Calculated properties

r2SCAN meta-GGA gives B2 CoGa ((001) in-plane biaxial strain of -1.5%) (remark: doubtful: differences from other cells or methods may come from unequal k-meshes, smearings or other settings) a lowest zone-center optical phonon frequency (negative if imaginary) of 244.7 cm-1.
r2SCAN meta-GGA gives fluorite-type cobalt disilicide (Fm-3m) (at a pressure of 1.5 GPa) an electronic DOS in a window of about ±0.2 eV centered on the Fermi energy of 0.318 states/eV per atom, a ⟨v_F⟩ of 7.957 10⁵ m/s and a m.p. of 1924 K. When CoSi2 (Fm-3m) at ambient pressure is measured, the melting point is 1593 K.
r2SCAN meta-GGA gives orthorhombic KBiRu2O6 (Imm2) a net magnetic moment μ of 0.40 μ_B/atom.
r2SCAN meta-GGA predicts that ferroelectric LiNbO3 (R3c) (-1.5% uniaxial strain along [11-20]) has a ΔE vs. the undeformed cell of 1.323 meV per atom and a uniaxial normal stress (compression negative) of -2.685 GPa.
r2SCAN meta-GGA gives tetragonal GeF2 (germanium difluoride) (P42/mnm) a theoretical energy gap of 3.18 eV.
PET-MAD-S 1.6 (machine-learned potential) gives trigonal TiTaNb2N4 (P3m1) a K_0 of 256 GPa.
SevenNet-0 (machine-learned potential) gives orthorhombic Zr2VRu3Si3 (Amm2) a cell volume per atom of 15.3 Å³/atom.
r2SCAN meta-GGA predicts that nitratine (sodium nitrate) (R-3c) (under uniaxial strain of +1% in the [11-20] direction) has an average strain perpendicular to the loading direction of -0.361 %.
HSE06@PBE predicts that tetragonal MgHgS2 (P-4m2) ((001) in-plane biaxial strain of -3.6%) has a theoretical lowest direct bandgap of 2.114 eV.
DFT (PBE) predicts that γ′-Fe4C ((001) in-plane biaxial strain of +1%) has a crystallographic density D_x of 7.272 g/cc, a mean nearest-neighbor separation of 2.037 Å, a minimum first-shell coordination distance d_min of Fe of 1.863 Å, a longest Fe–X distance (X = first-shell neighbor) of 2.685 Å and an ε_⊥ (normal to the (001) plane) of -0.884 %.
DFT (PBE) predicts that rhombohedral SiGe (R-3m) (+2% (0001) biaxial strain, out-of-plane dimension fixed) has a ΔE vs. the undeformed cell of 10.08 meV per atom and a mean in-plane stress (negative in compression) of 3.506 GPa.
DFT (PBEsol) predicts that trigonal GeSi15 (P3m1) (+2.4% shear, axes [0001] and [11-20]) has a ΔE vs. the undeformed cell of 1.695 meV per atom and a shear stress of 1.120 GPa.